First-principles data

a search for hops corrected in HSE06 (with a learned potential, which alone relaxed some or all structures) run on LiFeVO4 in Imma finished: HSE06 migration energy for vacancy-mediated Li diffusion along the most favorable pathway = 0.14 eV